DFT results

NiBNP (P-6m2, no. 187), on the lattice of FeBNP
functional: DFT (LDA)
density of states N(E) averaged over approximately EF ± 0.2 eV: 0.810 states/eV per atom
average electron speed at the Fermi level: 2.731 10⁵ m/s
maximum local spin moment: 0.000 μ_B

Mg7SeSTe5 (Cm, no. 8)
functional: DFT (r2SCAN)
ρ_calc: 3.553 g/cm3
nearest-neighbor distance averaged over all atoms: 2.653 Å
unit-cell parameter a: 19.20 Å
b lattice parameter: 4.435 Å
c-axis length: 10.84 Å
conventional unit cell angle β: 111.4 °

Ti2VCN2 (P-3m1, no. 164)
functional: SevenNet-0 (machine-learned potential)
elastic stiffness constant C44: 106.5 GPa
Poisson's ratio νH in the Hill approximation: 0.342
longitudinal wave speed cL in a polycrystal: 8.834 km s⁻¹
transverse acoustic velocity vT in polycrystalline form: 4.334 km s⁻¹
ΘD (elastic): 681.0 K

ordered Ge0.5Si0.5SbCl (Pmm2, no. 25)
functional: optB86b-vdW
density of states N(E) averaged over approximately EF ± 0.2 eV: 0.387 states/eV per atom

trigonal selenium (P3_121, no. 152)
functional: r2SCAN+D3(BJ)
remark: without LO-TO splitting
ω_max(Γ): 235 cm⁻¹
expt.: highest zone-centre phonon = 237 cm⁻¹ (trigonal, A1 mode, Raman scattering)

GeBi2Se2Te2, freestanding sheet
functional: DFT (r2SCAN)
remark: doubtful
E_vac − E_VBM: 5.36 eV

marcasite-type ruthenium diarsenide
functional: PET-MAD-S 1.6 (machine-learned potential)
K0: 145 GPa

ordered GaP0.8As0.2 (R3m, no. 160), at 1 GPa
functional: GFN1-xTB (tight binding)
atomic volume: 22.4 A^3/atom